compound	space group	case	theory	remark	result
orthorhombic Ag2O4S	Fddd	-2% biaxial strain in the (100) plane	mBJ	doubtful	hole eff. mass (directional harmonic avg.) 1.978 m0
B8FeZn	C2/m	-	PBEsol	-	density ρ 4.379 g/cm³; avg. NN distance r_NN 1.772 Å; lattice constant a 7.057 Å; b-axis lattice constant 3.029 Å; lattice parameter c 7.402 Å; β angle of the conventional unit cell 95.25 degrees
CdNiPt2	C2/m	-	LDA (VWN)	-	density of states within about 0.2 eV of the Fermi energy 0.950 states/eV per atom; average electron speed at the Fermi level 3.430 10⁵ m/s
NiTi	P21/m	-3% biaxial strain in the (010) plane	PBE	-	longest Ni bond length in the first coordination shell 2.839 Å; (010) out-of-plane strain 3.363 %
In8S6SeTe	Cm	-	HSE06@PBE	-	calculated bandgap 1.80 eV
GeSi4Ta2W	Pmm2	-	TPSS	doubtful: it includes the strain energy of another functional's geometry	formation energy from the elements 0.00 eV per atom
wurtzite GeC	P63mc	started as wurtzite	PBEsol	-	cell volume per atom 11.9 Å^3/atom
CdHgZn2Se4	P3m1	-	PET-OMAD-S (machine-learned potential)	-	formation energy from the elements -0.50 eV per atom